First-principles data

Compound & Space group & Method & Remark & Highest-frequency Γ mode without LO–TO splitting [cm-1] \\
\hline
SrVMoO6 & P1 & r2SCAN+U & without LO-TO splitting & 808 \\